Simulation summary

Calculations on Zn4InGaO7 (space group P63/mmc) (+2.4% biaxial strain in the (0001) plane, other dimensions held) with PBEsol (remark: doubtful) yield a total (electronic + ionic) dielectric constant of 12.3. Calculations on TiWRu2 (space group Cmcm) with PET-OMat-S (machine-learned potential) yield an E_form of -0.28 eV atom⁻¹. Calculations on LaZnSn2Si (space group I4mm) with r2SCAN yield a volume per atom of 24.1 A^3/atom. Calculations on PtNi3 (space group R-3m) with HISS (remark: doubtful) yield a volume per atom of 12.9 A^3/atom. Calculations on wolframite-type scandium orthotantalate with DD-PBE0 yield a computed band gap of 5.97 eV. With LDA, we obtain for Y2SSe2 (space group R-3m) a lowest zone-center optical phonon frequency (negative if imaginary) of 60.38 cm-1. With BEEF-vdW, we obtain for In2Si2TeS5 (space group Cm) a volume per atom of 25.7 A^3/atom. Calculations on Ta2W2Ti (space group I4mm) with HSE06 yield a K_0 of 208 GPa. With PBEsol, we obtain for Rb2AgInI4 (space group P2/m) an E_form of -0.98 eV atom⁻¹. With r2SCAN+D3(BJ), we obtain for WMo3Se8 (space group P-6m2) (+0.75% uniaxial strain along [11-20]) a strain-induced change in total energy of 0.627 meV/atom and a σ_uniaxial (tensile > 0) of 1.298 GPa. Calculations on BaCa3MgTe5 (space group Cm) with r2SCAN yield a K_0 of 35 GPa. Calculations on CoRuAu2 (space group I-4m2) with LDA yield a total magnetic moment per atom of 0.68 μB/atom. Calculations on Sc2ZnSnO6 (space group R3) with HSE06 yield a computed lowest direct bandgap of 4.867 eV. Calculations on Y2FeZnC (space group P4/mmm) (+3.6% uniaxial strain along [110]) with HSE12s yield a volume per atom of 18.0 A^3/atom. Calculations on Zn2AlIn3O8 (space group R-3m) with r2SCAN+D4 yield a total (electronic + ionic) dielectric constant of 10.7. Calculations on RhCuAs (space group F-43m) with r2SCAN yield a density of states within about 0.2 eV of the Fermi energy of 0.623 states/eV per atom, an average electron speed at the Fermi level of 6.296 10⁵ m/s, a Drude ħω_p (rms average over x, y and z) of 6.956 eV and an orientation-averaged ρλ product of 7.190 10⁻¹⁶ Ω m². Calculations on LaMo2Si2C (space group P4/mmm) (+1.6% uniaxial strain along [110]) with r2SCAN (remark: without LO-TO splitting) yield a highest phonon wavenumber at q = 0 (without LO–TO splitting) of 499 cm-1. With TASK, we obtain for MgYNS (space group P4/mmm) a hole effective mass m_h* harmonically averaged over directions of 0.411 m₀. With PBEsol, we obtain for LaRhH6 (space group R-3m) a volume per atom of 8.8 A^3/atom. With LDA, we obtain for RbNaAsH (space group P3m1) (on the lattice of CsNaAsH) a computed band gap of 0.54 eV. Calculations on BaLu2Ag3 (space group P4/mmm) with PBEsol yield a lowest zone-center optical phonon frequency (negative if imaginary) of 43.90 cm-1, a basal-plane ρ_e-ph at 300 K of 17.50 micro-ohm cm, a ρ_ph(300 K) along c of 49.93 micro-ohm cm, an electron-phonon coupling parameter of 0.354 and an electronic mean free path at T = 300 K of 6.666 nm. With PBEsol, we obtain for In5PSb4 (space group R3m) a C33 of 85.61 GPa, a C44 of 19.23 GPa, a ν_H of 0.298, a Vickers hardness H_V from an empirical formula of 3.228 GPa, a v_L (polycrystal) of 3.661 km s⁻¹ and a transverse acoustic velocity v_T in polycrystalline form of 1.963 km s⁻¹. With HSE06, we obtain for ZnZr3Ti2 (space group P4/mmm) a computed band gap of 0.00 eV. With PBEsol, we obtain for InGa (space group P4/mmm) a lowest zone-center optical phonon frequency (negative if imaginary) of 81.23 cm-1.